compound  symmetry  system  functional  remark  surface formation energy [J m⁻²]
Cu1 Hf1 Si2  P4/nmm  (102) surface plane  r2SCAN meta-GGA  -  1.78
Al2 Be1 N4 Si1  Pc  (010) surface plane  r2SCAN meta-GGA  -  1.87
La1 Se2 Tl1  R-3m  (0001) surface plane  r2SCAN+rVV10  may be polar  0.80
Cr2 Ni9 Ti1  I4/mmm  (116) surface plane  r2SCAN meta-GGA  -  2.28
As1 Se2  C2  (110) surface plane  r2SCAN meta-GGA  -  0.26
Li2SO4·H2O  P21  (10-1) surface plane  r2SCAN meta-GGA  -  0.31
Sb3 Se6 Y1  P21/m  (10-1) surface plane  r2SCAN+rVV10  -  0.26
Co2 Fe13  C2/m  (10-1) surface plane  r2SCAN meta-GGA  -  2.69
CS2O3F2  P3121  (10-13) surface  r2SCAN+D4  -  0.13
A15 V3Ir  -  (100) surface plane  r2SCAN meta-GGA  -  3.17
Fe11 Mo1 Y1  Imm2  (013) surface plane  r2SCAN meta-GGA  -  2.32
CdZn4Se5  I-4m2  (001) surface  r2SCAN+rVV10  -  0.68
F4 O3 P2  Cmcm  (312) surface plane  r2SCAN+rVV10  perhaps lowered by a distortion  0.06
beta-TeI  C2/m  (40-3) surface plane  r2SCAN+rVV10  -  0.15
PuNi3-type YNi3  -  (10-14) surface plane  r2SCAN meta-GGA  -  1.88
B2 Co1 Fe2  P4/mbm  (111) surface plane  r2SCAN meta-GGA  -  2.87